According to HSE06//r²SCAN+rVV10, the removal of one surface atom as TiF4(g) on initially adsorbate-free anatase TiO2(101) with 7.8 × 10¹⁴ O atoms/cm² replaced, 2 F for each O (A = 1.16 nm² per surface cell) (remark: not checked against measurements; a rebuilt layer, which a real surface needn't reach; an upper bound) has an energy of removal at the most favourable site found, using surface ligands where any are needed of 0.78 eV.
According to RPBE//r²SCAN+rVV10, the removal of one surface atom as AlCl2(g) on initially unpassivated aluminum (100) surface with chlorine adsorbed to an areal density of 9.4 atoms/nm² (A = 1.27 nm² per surface cell) (remark: not checked against measurements; a rebuilt layer, which a real surface needn't reach; an upper bound) has an energy of removal at the most favourable site found, using surface ligands where any are needed of 1.44 eV.
According to HSE06//r²SCAN+rVV10, the removal of one surface atom as ZnCl2(g) on hydroxylated wurtzite ZnO(0001) with 5.6 bridging OH per nm², after adsorbing 5.5 HCl per nm² (A = 1.08 nm² per surface cell) (remark: not checked against measurements; a rebuilt layer, which a real surface needn't reach; an upper bound; the polar slab has an unscreened field) has an energy of removal at the most favourable site found, using surface ligands where any are needed of 2.83 eV.
According to rev-vdW-DF2//r²SCAN+rVV10, the removal of one surface atom as SiI(g) on Si0.5Ge0.5(100)(2×1) with one H per dimer atom, after H-to-I exchange of 4.9 H/nm² (A = 1.23 nm² per surface cell) (remark: not checked against measurements; an upper bound; one random arrangement of the alloy) has an energy of removal at the most favourable site found, using surface ligands where any are needed of 4.77 eV.
At the rev-vdW-DF2//r²SCAN+rVV10 level, the removal of one surface atom as Ti(g) on O-exchanged, initially bare TiN(100) (8.4 N nm⁻² replaced) (A = 0.71 nm² per surface cell) (remark: not checked against measurements; an upper bound) shows an energy of removal at the most favourable site found, using surface ligands where any are needed of 6.81 eV.
At the HSE06//r²SCAN+rVV10 level, the removal of one surface atom as H2O(g) on (001) surface of hydroxylated monoclinic HfO2, 7.6 bridging OH groups per nm², following adsorption of 1.9 HCl per nm² (A = 1.05 nm² per surface cell) (remark: not checked against measurements; an upper bound) shows an energy of removal at the most favourable site found, using surface ligands where any are needed of 1.47 eV.
According to rev-vdW-DF2//r²SCAN+rVV10, the removal of one surface atom as RuO3(g) on initially unpassivated ruthenium (0001) surface with oxygen adsorbed to an areal density of 11.9 atoms/nm² (A = 0.76 nm² per surface cell) (remark: not checked against measurements; an upper bound) has an energy of removal at the most favourable site found, using surface ligands where any are needed of 6.91 eV.
At the RPBE//r²SCAN+rVV10 level, the removal of one surface atom as H2O(g) on rearranged surface-fluorinated m-ZrO2(-111) slab bearing F, with HF adsorbed at an areal density of 6.0 nm⁻² (A = 1.33 nm² per surface cell) (remark: not checked against measurements; a rebuilt layer, which a real surface needn't reach; an upper bound) shows an energy of removal at the most favourable site found, using surface ligands where any are needed of 0.93 eV.
At the RPBE//r²SCAN+rVV10 level, the removal of one surface atom as SO(g) on structure obtained from a monolayer of MoS2 by exchanging 2.9 S/nm² for 2 O apiece (A = 1.40 nm² per surface cell) (remark: not checked against measurements; a rebuilt layer, which a real surface needn't reach; an upper bound; its electronic state is in doubt; this coverage is unstable against its neighbours, or a lower structure was missed) shows an energy of removal at the most favourable site found, using surface ligands where any are needed of 0.32 eV.
At the rev-vdW-DF2//r²SCAN+rVV10 level, the removal of one surface atom as NH3(g) on slab of AlN(0001) passivated with NH2 on ¾ of its uppermost Al atoms and NH3 on the remaining ¼, at an added HF coverage of 6.0 per nm² (A = 1.00 nm² per surface cell) (remark: not checked against measurements; an upper bound; the polar slab has an unscreened field) shows an energy of removal at the most favourable site found, using surface ligands where any are needed of 0.50 eV.
At the HSE06//r²SCAN+rVV10 level, the removal of one surface atom as InCl(g) on initially bare InP(110), after adsorbing 4.1 Cl per nm² (1.47 nm² cell) (remark: not checked against measurements; a rebuilt layer, which a real surface needn't reach; an upper bound) shows an energy of removal at the most favourable site found, using surface ligands where any are needed of 2.21 eV.
According to RPBE//r²SCAN+rVV10, the removal of one surface atom as NiF2(g) on NiAl(110) + 26.0 F/nm² (adsorbed on the bare surface) (A = 0.92 nm² per surface cell) (remark: not checked against measurements; a rebuilt layer, which a real surface needn't reach; an upper bound) has an energy of removal at the most favourable site found, using surface ligands where any are needed of 5.54 eV.